Ba-Ru-Ga compound BaRuGa3 in I4mm / MACE-MPA-0 (machine-learned potential) / atomic volume: 23.8 Å3/atom
VMoN2 in Amm2 / r²SCAN / average DOS within approximately ±0.2 eV of the Fermi level: 0.480 states/eV per atom
LiNi2Au9 in P-3m1 / HSE06 / calculated bandgap energy: 0.00 eV
Sc2AlN3 (scandium aluminum nitride) in Immm, at 10 GPa / PBEsol (remark: without LO-TO splitting) / highest optical phonon frequency at Γ: 656 cm⁻¹
Ru-Sn compound RuSn2 in I4/mcm / PET-OMat-S (machine-learned potential) (remark: without LO-TO splitting) / highest optical phonon frequency at Γ: 216 cm⁻¹
ScGe in Cmcm, +4.5% shear strain between [001] and [100] / GAM / average DOS within approximately ±0.2 eV of the Fermi level: 0.496 states/eV per atom / mean carrier speed at the Fermi energy: 4.943 10⁵ m/s / strain energy: 16.91 meV atom⁻¹ / τ_shear: 6.267 GPa
ZnIn3SbTe4 in P1 / PET-OMat-S+D3(BJ) (machine-learned potential) / atomic volume: 33.5 Å3/atom
TiPtS3Se in P3m1, (0001) biaxial strain, ε = +1.6% / LDA / atomic volume: 18.6 Å3/atom
kesterite copper cadmium germanium sulfide in I-4 / HSE06 / effective mass of electrons: 0.19 m0
YTiSi in P4/nmm / HSE06 / average DOS within approximately ±0.4 eV of the Fermi level: 0.691 states/eV per atom / largest normal-mode wavenumber at the simulation cell's Brillouin-zone center: 313.4 cm⁻¹
PdPtSi2 (palladium platinum silicide) in Pmn21 / AM05 (remark: doubtful: it includes the strain energy of another functional's geometry) / ΔEf: -0.70 eV/atom
NbNi2Si2 (niobium nickel silicide) in I4/mmm / PBEsol / second-order elastic constant C33: 333.1 GPa / second-order elastic constant C44: 91.02 GPa / free-carrier plasma energy averaged over all directions: 3.619 eV / in-plane Drude plasma frequency: 3.213 eV / c-axis Drude plasma frequency: 4.317 eV / orientationally averaged ρλ figure of merit: 14.01 10⁻¹⁶ Ω m²
Ag2CdSnS4 (silver cadmium tin sulfide) in Pm, uniaxially strained by +1.5% along [100] / PET-OMat-S (machine-learned potential) / strain energy: 0.941 meV atom⁻¹ / uniaxial stress (+ tensile, − compressive): 0.810 GPa
Sc4PAs3 in Cmmm, -3% uniaxial strain along [010] / r2SCAN+SOC / atomic volume: 19.7 Å3/atom
Ti-Pd-Al compound Ti2PdAl3 in R-3m / WC / magnetic moment per atom: 0.26 μB per atom
MgZr3N (magnesium zirconium nitride) in Pmmm, uniaxially strained by -3.6% along [100] / r²SCAN / atomic volume: 18.7 Å3/atom